First-principles data

* RbMgP (space group P4/nmm, No. 129): r²SCAN+rVV10 shifted to the HSE06 gap calculated absorption edge offset above Eg 0.12 eV, direct absorption onset at α = 10 μm⁻¹ 3.26 eV, direct absorption coefficient at 589 nm 0.00 per μm, ideal PCE at 0.5 μm absorber thickness (direct transitions only) 11.4 %
* Na2GeIr2S6 (space group C2/m): r²SCAN shifted to the HSE06 gap calculated absorption edge offset above Eg 0.07 eV, direct absorption onset at α = 10 μm⁻¹ 2.83 eV, direct absorption coefficient at 589 nm 0.00 per μm, ideal PCE at 0.5 μm absorber thickness (direct transitions only) 9.6 %